DFT results

Ni3PdGe4 (Pm) / r2SCAN / elastic constant C46: -6.2 GPa
AgPdInO4 (Imma) / r2SCAN / elastic constant C44: 44.7 GPa / elastic constant C55: 39.6 GPa / elastic constant C66: 22.5 GPa
BiS (Cm) / r2SCAN+rVV10 / elastic constant C44: 38.0 GPa / elastic constant C55: 13.7 GPa / elastic constant C66: 14.7 GPa / elastic constant C15: -0.6 GPa / elastic constant C25: 5.6 GPa / elastic constant C35: 1.1 GPa
Hf2ZrPd9 (P4/mmm) / r2SCAN / elastic constant C11: 281 GPa / elastic constant C12: 150 GPa / elastic constant C13: 149 GPa / elastic constant C33: 281 GPa / elastic constant C44: 101 GPa / elastic constant C66: 102 GPa
Ni5ZnB2 (Immm) / r2SCAN / elastic constant C44: 86.9 GPa / elastic constant C55: 129 GPa / elastic constant C66: 107 GPa
La2Rh5InB2 (P4/mbm) / r2SCAN / elastic constant C11: 213 GPa / elastic constant C12: 129 GPa / elastic constant C13: 116 GPa / elastic constant C33: 225 GPa / elastic constant C44: 54.7 GPa / elastic constant C66: 60.0 GPa
CaZr2N3 (Immm) / r2SCAN / elastic constant C11: 199 GPa / elastic constant C12: 73.8 GPa / elastic constant C13: 66.1 GPa / elastic constant C22: 360 GPa / elastic constant C23: 138 GPa / elastic constant C33: 287 GPa
Mg14ZnBi (Amm2) / r2SCAN / elastic constant C11: 75.1 GPa / elastic constant C12: 23.7 GPa / elastic constant C13: 27.5 GPa / elastic constant C22: 67.2 GPa / elastic constant C23: 30.6 GPa / elastic constant C33: 66.0 GPa
Sr8ZnAl2 (C2/m) / r2SCAN / elastic constant C46: 1.0 GPa
Hf2TiGa2 (P4/mbm) / r2SCAN / elastic constant C11: 230 GPa / elastic constant C12: 66.9 GPa / elastic constant C13: 92.5 GPa / elastic constant C33: 187 GPa / elastic constant C44: 114 GPa / elastic constant C66: 91.6 GPa
HfCo4Ge6 (I-42m) / r2SCAN / elastic constant C11: 262 GPa / elastic constant C12: 89.9 GPa / elastic constant C13: 99.5 GPa / elastic constant C33: 280 GPa / elastic constant C44: 74.6 GPa / elastic constant C66: 25.9 GPa
CH7ClCuN2O6 (Pnma) / r2SCAN+rVV10 / elastic constant C44: 7.1 GPa / elastic constant C55: 11.6 GPa / elastic constant C66: 10.2 GPa